Within r²SCAN, triclinic TcPt15PS15 (P1, #1) is found to have a mean atomic volume of 17 Å3/atom.
Within HSE06, MgBeTe2 (I-42d) is found to have a mean atomic volume of 28 Å3/atom.